Simulation summary

When substitutional iridium on the hafnium site in monoclinic hafnium dioxide (M$_{tot}$ = 0 μ_B at q = -5, M$_{tot}$ = 1 μ_B at q = -6, metastable state at q = -5) is calculated with HSE (remark: the same atoms are lower as another defect; an unsure charge correction; such values missed their lab check), the Franck–Condon shift d$_{FC}$ in charge state -5, from the geometry of charge state -6 is 1.39 eV, the Huang–Rhys factor on the q = -5 potential energy surface, starting from the q = -6 structure is 47, the effective vibrational energy ħΩ of the charge -5 state along the -5/-6 configuration coordinate is 25 meV and the effective vibrational energy ħΩ of the charge -6 state along the -5/-6 configuration coordinate is 20 meV.
When the fluorine-hydrogen pair (F$_\text{i}$–H$_\text{i}$) in low quartz (silicon dioxide) (M$_{tot}$ = 1 μ_B at q = +1, M$_{tot}$ = 0 μ_B at q = 0, metastable state at q = 0) is calculated with r²SCAN (remark: one charge would lose its carrier to a band; from an extrapolated curve; such values missed their lab check), the Franck–Condon shift d$_{FC}$ in charge state +1, from the geometry of charge state 0 is 1.26 eV and the Huang–Rhys factor on the q = +1 potential energy surface, starting from the q = 0 structure is 30.
We ran HISS on a hydrogen interstitial in ordered Hf$_{0.5}$Zr$_{0.5}$O$_2$ (space group #7) (total magnetic moment 1 μB for q = 0 and 0 μB for q = -1) (remark: one charge is never the lowest (negative U); a lower electronic state was found; such values missed their lab check) and found that its Franck–Condon shift d$_{FC}$ in charge state 0, from the geometry of charge state -1 is 2.26 eV and its Franck–Condon shift d$_{FC}$ in charge state -1, from the geometry of charge state 0 is 3.69 eV.
When S on N's site in beta-Si3N4 (space group P63/m) (on the N site with 3 Si neighbours at a mean 1.73 Å, net spin 0 μB at charge +1 and 1 μB at charge 0) is calculated with r²SCAN (remark: one charge is never the lowest (negative U); from an extrapolated curve; such values missed their lab check), the Franck–Condon shift d$_{FC}$ in charge state 0, from the geometry of charge state +1 is 2.01 eV.
We ran HISS on a tantalum interstitial in 4H-silicon carbide (total magnetic moment 1 μB for q = +2 and 0 μB for q = +1) (remark: such values missed their lab check) and found that its Franck–Condon shift d$_{FC}$ in charge state +2, from the geometry of charge state +1 is 0.36 eV, its Huang–Rhys factor on the q = +2 potential energy surface, starting from the q = +1 structure is 8.8, its effective vibrational energy ħΩ of the charge +2 state along the +2/+1 configuration coordinate is 33 meV, its Franck–Condon shift d$_{FC}$ in charge state +1, from the geometry of charge state +2 is 0.36 eV, its Huang–Rhys factor on the q = +1 potential energy surface, starting from the q = +2 structure is 8.6 and its effective vibrational energy ħΩ of the charge +1 state along the +2/+1 configuration coordinate is 34 meV.
When interstitial Au in wurtzite GaN (space group P63mc) (net spin 0 μB at charge +1 and 1 μB at charge 0, in a metastable form at charge +1) is calculated with r²SCAN (remark: from an extrapolated curve; such values missed their lab check), the Franck–Condon shift d$_{FC}$ in charge state 0, from the geometry of charge state +1 is 1.09 eV.
We ran HSE on Ag on Si's site next to interstitial H in diamond cubic Si (space group Fd-3m) (net spin 1 μB at charge +1 and 2 μB at charge 0) (remark: the spin is unsure; such values missed their lab check) and found that its Franck–Condon shift d$_{FC}$ in charge state +1, from the geometry of charge state 0 is 0.11 eV, its Huang–Rhys factor on the q = +1 potential energy surface, starting from the q = 0 structure is 7.5, its effective vibrational energy ħΩ of the charge +1 state along the +1/0 configuration coordinate is 14 meV, its Franck–Condon shift d$_{FC}$ in charge state 0, from the geometry of charge state +1 is 0.11 eV, its Huang–Rhys factor on the q = 0 potential energy surface, starting from the q = +1 structure is 7.8 and its effective vibrational energy ħΩ of the charge 0 state along the +1/0 configuration coordinate is 14 meV.
When N on Al's site in wurtzite AlN (space group P63mc) (net spin 0 μB at charge 0 and 1 μB at charge -1, in a metastable form at charge 0) is calculated with HISS (remark: a lower electronic state was found; such values missed their lab check), the Franck–Condon shift d$_{FC}$ in charge state 0, from the geometry of charge state -1 is 1.32 eV, the Huang–Rhys factor on the q = 0 potential energy surface, starting from the q = -1 structure is 23, the effective vibrational energy ħΩ of the charge 0 state along the 0/-1 configuration coordinate is 52 meV, the Franck–Condon shift d$_{FC}$ in charge state -1, from the geometry of charge state 0 is 1.34 eV, the Huang–Rhys factor on the q = -1 potential energy surface, starting from the q = 0 structure is 24 and the effective vibrational energy ħΩ of the charge -1 state along the 0/-1 configuration coordinate is 52 meV.
We ran DD-r2SCAN on substitutional phosphorus on the oxygen site in IGZO (InGaZnO$_4$) (space group #10) (ordered cation arrangement, at the O site with 3 In and 1 Zn nearest neighbours, mean distance 2.12 Å, net magnetization 0 μB in charge state +7 and 1 μB in charge state +6, metastable structure in charge state +6) (remark: it has rearranged away from the named sites; one charge is never the lowest (negative U); an unsure charge correction; from an extrapolated curve; such values missed their lab check) and found that its Franck–Condon shift d$_{FC}$ in charge state +6, from the geometry of charge state +7 is 1.08 eV and its Huang–Rhys factor on the q = +6 potential energy surface, starting from the q = +7 structure is 48.
When an oxygen divacancy (V$_\text{O}$–V$_\text{O}$) in monoclinic gallia (at O sites with 3 Ga neighbors (average 1.91 Å) and 3 Ga neighbors (average 1.87 Å), spin moment 0 μB in the +2 charge state and 1 μB in the +1 charge state) is calculated with DD-r2SCAN (remark: one charge is never the lowest (negative U); from an extrapolated curve; such values missed their lab check), the Franck–Condon shift d$_{FC}$ in charge state +1, from the geometry of charge state +2 is 1.29 eV and the Huang–Rhys factor on the q = +1 potential energy surface, starting from the q = +2 structure is 54.
When substitutional lithium on the indium site in bixbyite indium sesquioxide (In site with 6 O ligands, mean bond length 2.19 Å, net spin moment 1 μB when the charge is +1 and 0 μB when it is 0) is calculated with DD-r2SCAN (remark: the same atoms are lower as another defect; such values missed their lab check), the Franck–Condon shift d$_{FC}$ in charge state +1, from the geometry of charge state 0 is 0.81 eV, the Huang–Rhys factor on the q = +1 potential energy surface, starting from the q = 0 structure is 24, the effective vibrational energy ħΩ of the charge +1 state along the +1/0 configuration coordinate is 29 meV, the Franck–Condon shift d$_{FC}$ in charge state 0, from the geometry of charge state +1 is 1.23 eV, the Huang–Rhys factor on the q = 0 potential energy surface, starting from the q = +1 structure is 38 and the effective vibrational energy ħΩ of the charge 0 state along the +1/0 configuration coordinate is 29 meV.
When substitutional phosphorus on the aluminum site in sapphire (aluminium oxide) (total magnetic moment 0 μB for q = +2 and 1 μB for q = +1) is calculated with HSE (remark: one charge is never the lowest (negative U); from an extrapolated curve; such values missed their lab check), the Franck–Condon shift d$_{FC}$ in charge state +1, from the geometry of charge state +2 is 2.87 eV and the Huang–Rhys factor on the q = +1 potential energy surface, starting from the q = +2 structure is 59.
When a vacancy on the oxygen sublattice in disilicon dinitride oxide (Si$_2$N$_2$O) (space group #36) (total magnetic moment 0 μB for q = 0 and 1 μB for q = -1) is calculated with r²SCAN (remark: such values missed their lab check), the Franck–Condon shift d$_{FC}$ in charge state 0, from the geometry of charge state -1 is 1.04 eV, the Huang–Rhys factor on the q = 0 potential energy surface, starting from the q = -1 structure is 16, the effective vibrational energy ħΩ of the charge 0 state along the 0/-1 configuration coordinate is 58 meV, the Franck–Condon shift d$_{FC}$ in charge state -1, from the geometry of charge state 0 is 0.92 eV, the Huang–Rhys factor on the q = -1 potential energy surface, starting from the q = 0 structure is 14 and the effective vibrational energy ħΩ of the charge -1 state along the 0/-1 configuration coordinate is 58 meV.
When substitutional silicon on the zirconium site in monoclinic zirconium oxide (space group #14) (M$_{tot}$ = 1 μ_B at q = +1, M$_{tot}$ = 0 μ_B at q = 0, metastable state at q = +1) is calculated with HISS (remark: such values missed their lab check), the Franck–Condon shift d$_{FC}$ in charge state +1, from the geometry of charge state 0 is 1.38 eV, the Huang–Rhys factor on the q = +1 potential energy surface, starting from the q = 0 structure is 33, the effective vibrational energy ħΩ of the charge +1 state along the +1/0 configuration coordinate is 38 meV, the Franck–Condon shift d$_{FC}$ in charge state 0, from the geometry of charge state +1 is 1.61 eV, the Huang–Rhys factor on the q = 0 potential energy surface, starting from the q = +1 structure is 35 and the effective vibrational energy ħΩ of the charge 0 state along the +1/0 configuration coordinate is 42 meV.